crystal & space group & functional & calculated minimum direct energy gap [eV] \\
\hline
ordered W$_{0.25}$Mo$_{0.75}$Se$_{1.25}$Te$_{0.75}$ & P3m1, no. 156 & MS2 & 0.591 \\